r2SCAN+rVV10 gives trigonal Eu2TeI2 (P-3m1) a mh (∥ ab) of 4.0 m_e.
DFT-r2SCAN predicts that BiSbTeO6 (P-31c) has a mh (∥ ab) of 1.6 m_e and a hole effective mass along the c axis of 0.84 m_e.
DFT-r2SCAN predicts that triclinic SrCuW2O8 (P-1) has an effective mass of holes at 21° to the ac-plane normal of 0.93 m_e and a hole effective mass at 5° from the a axis of 3.9 m_e.
r2SCAN+rVV10 predicts that monoclinic K2YAcTe4 (P2/m) has a hole effective mass at 2° from the a axis of 0.46 m_e, a hole effective mass along [010] of 0.58 m_e and a hole effective mass at 2 degrees from the direction perpendicular to the ab plane of 2.2 m_e.
r2SCAN+U gives high-pressure VPP an a-axis hole effective mass of 11 m_e and a hole effective mass along [010] of 46 m_e.
DFT-r2SCAN predicts that NaTl3W2O8 (P-3m1) has a mh (∥ ab) of 2.0 m_e and a hole effective mass along the c axis of 0.61 m_e.
r2SCAN+rVV10 predicts that monoclinic HfZrSeS5 (Pm) has a hole effective mass along [010] of 0.32 m_e, an a-axis hole effective mass of 2.4 m_e and a hole effective mass perpendicular to the ab plane of 4.7 m_e.
DFT-r2SCAN gives monoclinic Tl2CoNp3O12 (C2/m) a hole effective mass along [010] of 8.6 m_e, a m*h (22° off [101]) of 12 m_e and a m*h (10° off [10−1]) of 21 m_e.
DFT-r2SCAN gives trigonal KBaInF6 (P-31c) a mh (∥ ab) of 17 m_e and a hole effective mass along the c axis of 5.2 m_e.
DFT-r2SCAN predicts that Tl3Sc(BO3)2 (P-3m1) has a mh (∥ ab) of 1.7 m_e.
r2SCAN+rVV10 gives orthorhombic (SCl3)(AsF6) (P212121) an a-axis hole effective mass of 11 m_e, a hole effective mass along the c axis of 16 m_e and a hole effective mass along [010] of 26 m_e.
DFT-r2SCAN gives Ca2La2MgTi3O12 (P1) an effective hole mass along a direction 3 degrees from the crystallographic b axis of 1.7 m_e, a hole effective mass mh* at 5° from the (100) normal of 4.7 m_e and a hole effective mass at 4 degrees from the direction perpendicular to the ab plane of 6.5 m_e.